Simulation summary

Crystal, Symmetry, Method, Compression modulus [GPa]
Sr4SeS3, Pm-3m, SevenNet-l3i5+D3(BJ) (machine-learned potential), 50
Ti4Ni4SnGeSi2, Pm, PET-OMat-S (machine-learned potential), 151
rhombohedral VCoNiSi3, "R3m, rhombohedral", PET-OMat-S (machine-learned potential), 148
rhombohedral MgCd2Zn3O6, "R3, rhombohedral", SevenNet-l3i5 (machine-learned potential), 110